| Crystal | Space group | Case | Method | Remark | Result |
|---|---|---|---|---|---|
| Li2OsCl6 | R-3 | sheet, 1 layer | LDA | - | work function φ 6.4 eV |
| Ga4N3P | Pmn21 | neutral N vacancy (site 2 of 2), 32-atom cell | r2SCAN | - | mean outward relaxation of the nearest neighbours around the defect -0.016 angstrom; maximum atomic displacement in the host lattice 0.267 angstrom |
| ZrRb₂Cl₄Br₂ (101) | I4/m, tetragonal | 6.0 Å thick | PBEsol | - | conduction band minimum below the vacuum level 3.4 eV |
| AlFeRuTi | F-43m, cubic | - | MACE-MPA-0 (machine-learned potential) | - | longitudinal sound velocity v_l (polycrystalline) 6.970 km s⁻¹; aggregate shear-wave velocity V_S 3.978 km s⁻¹; Θ_D (elastic) 554.0 K |
| Zn₂GeTe₄ | I-42m, tetragonal | - | r2SCAN | - | theoretical largest E_g near the Fermi energy 0.814 eV; theoretical energy of the lowest unoccupied state relative to the highest occupied state 0.814 eV |
| SnAlPt₅ | P4/mmm, tetragonal | neutral antisite tin on the platinum sublattice (12-fold site), 28-atom supercell | r2SCAN+SOC | - | density of states N(E) averaged over approximately E_F ± 0.4 eV 0.262 states/eV per atom |
| HfZr3O8 | C222 | Y substituting for Zr (site 1 of 2), 1 in 12 | HSE03 | doubtful: the run may have ended in a false, metastable or unconverged electronic or spin state | theoretical largest E_g near the Fermi energy 5.152 eV; theoretical energy of the lowest unoccupied state relative to the highest occupied state 0.000 eV; highest spin magnetic moment among all atomic sites 0.156 μ_B |
| AuNi (001) | P4/nmm, tetragonal | 6.9 Å thick | PBEsol+DMFT | - | long-time d-shell moment in the paramagnet (maximum over sites) 0.439 μ_B; largest instantaneous d-shell magnetic moment 1.028 μ_B; m*/m_band 2.832 |
| Rb5H3Cl2 | C2/m | neutral Rb vacancy (12-fold site), 30-atom cell | DD-r2SCANH | - | theoretical largest E_g near the Fermi energy 4.299 eV; total spin magnetic moment of the cell 1 μ_B; highest spin magnetic moment among all atomic sites 0.442 μ_B |
| Pu2O2S | P-3m1 | neutral S vacancy, 30-atom cell, from the pure elements | PBEsol | - | defect formation energy 4.1 eV |
| VCoGe | Pnma | (010) surface, 5.5 Å film | r2SCAN+rVV10 | doubtful | magnetization M 0.7 μB/atom |
| Mo₂VC₂ (11-20) | R-3m, rhombohedral | 8.9 Å thick | r2SCAN | - | γ_surf 3.0 J/m2 |
| Ni₃Ti₃Ge₂Si | P-62m, hexagonal | neutral germanium vacancy defect, 27-atom supercell | r2SCAN | - | mean outward relaxation of the nearest neighbours around the defect -0.116 angstrom; maximum atomic displacement in the host lattice 0.221 angstrom |
| Zn₂Ta | P6₃/mmc, hexagonal | gallium dopant on a zinc site (6-fold site), x_Ga = 12.5% | BLYP | - | density of states N(E) averaged over approximately E_F ± 0.4 eV 0.417 states/eV per atom |
| BiAgBa | P4/nmm, tetragonal | - | HISS+SOC | doubtful: the gap is so narrow that the bands may be crossed or inverted | theoretical E_g (direct) 0.065 eV |
| Al₃PtLa₂ | R-3m, rhombohedral | - | SCAN | - | density of states N(E) averaged over approximately E_F ± 0.4 eV 0.539 states/eV per atom |
| InGa4AlAs3N3 | P1 | - | r2SCAN | - | mass per unit volume 5.649 g/cm^3; average distance from each atom to its closest neighbor 2.100 angstrom; unit cell dimension a 5.850 angstrom; b-axis length 6.270 angstrom; unit-cell edge length c 6.281 angstrom; average distance from N to its 4 nearest neighbors 2.027 angstrom |
| GaCo₄Sc₅ | P4/mmm, tetragonal | - | PET-OMat-S (machine-learned potential) | - | lowest zone-center optical phonon frequency (negative if imaginary) 61.04 1/cm |
| InRh₂Fe (110) | Fm-3m, cubic | 4.4 Å thick | PBEsol+DMFT | - | long-time d-shell moment in the paramagnet (maximum over sites) 2.945 μ_B; largest instantaneous d-shell magnetic moment 3.080 μ_B |
| SnGe11 | C222 | neutral Sn-on-Ge antisite (site 5 of 5), 24-atom cell, Sn-rich | r2SCAN | - | defect formation energy 0.3 eV |
| HfNiGe | Pnma | (100) surface, 12.9 Å film | r2SCAN | - | γ_surf 2.4 J/m2 |
| Nb₂Ta₂Ti | C2/m, monoclinic | - | HSE06 | - | theoretical energy band gap 0.0 eV |
| HfCa₂O₄ (100) | Pbam, orthorhombic | 5.7 Å thick | mTASK | - | theoretical E_g (direct) 3.983 eV |
| Ga₆PdPtBa₂ (11-20) | R-3m, rhombohedral | 13.1 Å thick | PBEsol | - | work function φ 3.7 eV |
| ordered Sn₀.₂Ge₀.₄Si₀.₄ | Imm2, orthorhombic | neutral tin vacancy defect (site 1 of 2), 30-atom supercell, elemental reference states | HSE06 | doubtful: it includes the strain energy of another functional's geometry | defect formation energy 3.1 eV |
| Mo₂TaSi₆ | C222, orthorhombic | neutral silicon vacancy defect (next to 2 Mo, 5 Si and 3 Ta), 36-atom supercell | r2SCAN | - | mean outward relaxation of the nearest neighbours around the defect -0.036 angstrom; maximum atomic displacement in the host lattice 0.133 angstrom |
| Pb4O2SBr2 | C2/m | (010) surface, 8.1 Å film | r2SCAN | - | γ_surf 0.4 J/m2 |
| BiSnSe | P3m1, trigonal | freestanding sheet, 2-layer | r2SCAN+rVV10 | doubtful | work function φ 3.5 eV |
| ordered K₀.₄Li₀.₆Br (010) | C2/m, monoclinic | 6.3 Å thick | PBEsol | - | conduction band minimum below the vacuum level 1.9 eV |
| In6Ga2As4Sb3P | Fmm2 | - | PBEsol | - | E_mix (ref. In₃GaAs₂Sb₂ and In₃GaAs₂P₂, both Pmm2) 3.205 meV atom⁻¹ |
| GaSc₃O₆ | Cmc2₁, orthorhombic | neutral oxygen vacancy defect (site 3 of 4), 40-atom supercell | HSE06 | - | theoretical largest E_g near the Fermi energy 3.595 eV; theoretical energy of the lowest unoccupied state relative to the highest occupied state 1.873 eV |
| NaBeP | P-6m2 | Au substituting for Be, 1 in 12 | r2SCAN | - | unit cell dimension a 3.699 angstrom; unit-cell edge length c 4.469 angstrom; doped-site bond distance d_avg, averaged over the 3 nearest neighbours 2.368 angstrom; ΔV/V (per-atom volumes) 2.230 % |